First-principles data

According to PBEsol, Cu3Zn [I4/mmm] has a density of states within about 0.2 eV of the Fermi energy of 0.288 states/eV per atom, a mean Fermi velocity ⟨vF⟩ of 11.31 10⁵ m/s, a ħω_p (directional average) of 9.319 eV, an ωp (basal plane) of 9.204 eV, a c-axis Drude plasma frequency of 9.544 eV and a bulk resistivity × MFP, directional mean of 6.563 10⁻¹⁶ Ω m².
At the PBEsol level, delafossite CuScO₂ [R3̄m] shows a density of states within about 0.2 eV of the Fermi energy of 0.809 states/eV per atom, a mean Fermi velocity ⟨vF⟩ of 2.007 10⁵ m/s, a spin polarisation of the electronic states near the Fermi level of -45.53 % and a maximum atom-resolved spin moment of 0.672 μB.